First-principles data

1. conversion of adsorbed CH3NC(CH3)NCH and adsorbed oxygen into adsorbed CH3NC(CH3)NC and adsorbed OH on Co(0001): r²SCAN+rVV10//rev-vdW-DF2 (remark: the same calculation in rev-vdW-DF2 missed its lab check) activation energy E_a (reference: reactants adsorbed separately) 1.23 eV
2. AlP (space group F-43m), cleavage on the (100) plane, with a stepped cut in a cell of 5.47 × 5.47 Å: PBEsol on rescaled r²SCAN geometries (remark: not checked against measurements; may be of another magnetic state; may depend on the slab's thickness) Griffith work of fracture after relaxation (both fracture surfaces together, lowest-energy structure identified by r2SCAN) 2.79 J/m^2
3. amorphous In-Ga-Zn oxide (In:Ga:Zn = 1:1:4), O atom (of a hydroxyl; neighbours Zn at 1.98 Å (which has 3 O), Zn at 2.01 Å (4 O), Zn at 2.15 Å (5 O); H at 1.002 Å; 1.0 Å from the defect) at interstitial H (charge -1; as a hydroxyl; nearest metals Zn at 2.3 Å, Zn at 2.7 Å, Zn at 2.7 Å, Ga at 2.8 Å and In at 2.8 Å): r2SCAN (remark: not checked against measurements; a learned potential made the glass; metals trap two of the electrons, and in HSE06 such forms are almost never as stable as charge +1; includes a lasting rearrangement of the glass; without the cell's charged background, about 0.2 eV higher per unit of positive charge; with the core hole its sign may differ) O 1s BE shift (initial state only) vs. mean O BE of the defect-free film 0.51 eV, O 1s binding energy shift without final-state effects, relative to the same atom in the absence of the defect 0.98 eV
4. MoP (space group P-6m2), Y dissolved, rich limits from the elemental reference phases or the onset of spontaneous vacancy formation, neglecting secondary compound phases: PBEsol on r²SCAN geometries (remark: the same calculation in r2SCAN missed its lab check; this route is in doubt) Q (V_Mo mechanism, equilibrium, Mo-rich, from the most stable site) 6.33 eV, Q (V_Mo mechanism, equilibrium, P-rich, from the most stable site) 4.81 eV
5. Li-doped tetragonal (P42/nmc) Hf0.5Zr0.5O2 with Li on 6.25% of cation sites and compensating vacancies on 4.69% of O sites, 0 GPa, Hf15Zr15Li2O61 quasirandom supercell, single configuration: r²SCAN+rVV10 (remark: the tetragonal cell is distorted, and is tetragonal only on average; nearer to cubic than to tetragonal) density 7.865 g/cm³
6. a-GaZnO (Ga:Zn = 1:2), Zn atom (bonded to 4 O; 3.49 Å from the defect) at an O vacancy (charge 0; the missing O was bonded to 1 Ga and 3 Zn; nearest metals Zn at 1.6 Å, Zn at 1.7 Å, Ga at 1.8 Å, Zn at 2.3 Å and Zn at 3.5 Å): r2SCAN (remark: not checked against measurements; a learned potential made the glass; with the core hole its sign may differ) Zn 1s BE shift (initial state only) vs. mean Zn BE of the defect-free film -0.18 eV, Zn 1s binding energy shift without final-state effects, relative to the same atom in the absence of the defect 0.01 eV
7. GaAs, Ti_i, charge +1, spin 3/2, about Td symmetry, nucleus: Ga with 4 As at 2.39 to 2.53 Å and 1 Ti at 2.63 Å, 2.63 Å from the atom with the most spin, mean of 4 alike: PBEsol on HSE06 geometries (remark: the isotropic part lacks core polarization) A_iso(⁶⁹Ga) 28.5 MHz, axial hyperfine coupling constant b of ⁶⁹Ga (with A∥ = a + 2b) 3.95 MHz
8. the reaction Al(hfac)I* → Al(hfac)* + I* on Al/Cu-terminated η2-CuAl(001) (axes b < c < a), hfac: hexafluoroacetylacetonate: rev-vdW-DF2 (remark: this method missed its lab check) activation energy (E_a) relative to the adsorbed reactant state 0.42 eV
9. hydroxylated rutile SnO2(110), with 4.7 terminal OH and 4.7 bridging OH per nm², N atom (in C2H8NOSn; bonded to H, 2 C and Sn; donating an H bond to O) of the adsorbed product of the step (O)2Sn(NMe2)2* + H2O → (O)2Sn(NMe2)(OH)* + HNMe2 (earlier: Sn(NMe2)4 binds at O-H and loses NMe2 as HNMe2, then the grafted group loses NMe2 as HNMe2 to another O-H), coverage 0.78 per nm²: r²SCAN ΔSCF on r²SCAN+rVV10 geometries (remark: its lab check passed, but had no case like this; one NMe2 had taken a further hydrogen beforehand, which the equation doesn't show; the product may have lower forms) N 1s binding energy (referenced to the vacuum level of the adsorbate-free surface, calibrated to one measured line) 405.59 eV
10. ScAl (space group Pm-3m), free-standing 1.07 nm thick (111) film, 11 atomic layers, both faces Al-terminated, 300 K, current along [10-1]: r2SCAN (remark: not checked against measurements) width-normalized ballistic conductance 4.85 G₀/nm, ballistic conductance per unit area 0.351 ×10¹⁵ S/m², per-area ballistic conductance ratio (G/A)/(G/A)_bulk 0.907, conductivity relative to bulk at the same constant relaxation time 0.515
11. pristine Ta-terminated θ-TaN (0001) surface, ordered monolayer of the amine C12H27N (R-NH2 → RNH2*, R = dodecyl), grafting density 5.38 molecules/nm², 2 per simulation cell: rev-vdW-DF2 (remark: this kind of calculation missed its lab check; such changes were mostly too negative) coating-induced work function change -3.11 eV
12. reaction NH* → H* + N* on Al/Co-terminated CoAl(110) precovered with 14.3 Al per nm², periodic surface cell of 0.91 square nanometres: RPBE//rev-vdW-DF2 (remark: the surface itself rearranges) E_a,rev (from separately adsorbed products) 1.81 eV
13. am-In2O3, O atom (bonded to 3 In; to 4 In without the defect; 3.65 Å from the defect) at an O vacancy (charge 0; the missing O was bonded to 4 In; nearest metals In at 2.0 Å, In at 2.1 Å, In at 2.3 Å, In at 2.8 Å and In at 3.4 Å): r2SCAN (remark: not checked against measurements; a learned potential made the glass; the structure isn't a minimum in HSE06; it may ionize in a larger cell; with the core hole its sign may differ) O 1s BE shift (initial state only) vs. mean O BE of the defect-free film -0.28 eV, O 1s binding energy shift without final-state effects, relative to the same atom in the absence of the defect 0.00 eV
14. bare amorphous-InGaZnO4 surface, band of the Ga-O stretch of O bonded to Al and Ga (mixed with the Al-O stretch of O bonded to Al and Ga; one mode per cell) at the reacting site after the step AlMe2* → AlMe* + Me* (earlier: AlMe3 monomer dissociates at its bond to Me), slab model with a cell area of 1.2 nm²: PBEsol (remark: not checked against measurements; one small patch, and a learned potential made the glass; the product may have lower forms; rough, from few k-points) integrated IR absorption intensity per cell, summed over both in-plane polarisations 85 km/mol
15. amorphous In-Ga-Zn oxide (In:Ga:Zn = 1:4:1), O atom (neighbours Ga at 1.83 Å (which has 4 O), Ga at 1.85 Å (4 O), In at 2.24 Å (5 O); 2.34 Å from the defect) at an O vacancy (charge +2; the missing O was bonded to 2 Ga and 1 Zn; nearest metals Ga at 2.1 Å, Ga at 2.4 Å, Ga at 2.8 Å, Ga at 3.0 Å and Zn at 3.2 Å), 1 eV broadening, energy scale calibrated to ZnO's measured peak: LAK with a full core hole on r²SCAN geometries (remark: such values missed their lab check; a learned potential made the glass) photon energy at which the O K-edge absorption cross section first reaches 0.25 Mb 532.28 eV, O K-edge XAS intensity-weighted average energy (IWAE, 528–548 eV) 538.25 eV, O K-edge XAS peak position (1st of 2 peaks) 533.4 eV, energy of the 2nd of 2 peaks in the O K-edge XANES 537.6 eV
16. N on O's site near the interface of SiO2 on the polar faces of Al0.25Ga0.75N, 5.6 Å into the amorphous SiO2 from interface 1, the metal face, (0001), of Al0.25Ga0.75N against SiO2, at a site bonded to 2 Si: r2SCAN (remark: one site in one model; shallow levels aren't counted) equilibrium trap charge state with the Fermi level at E_v of Al0.25Ga0.75N 0.00 e, equilibrium charge state with E_F at the conduction band edge of Al0.25Ga0.75N -1 e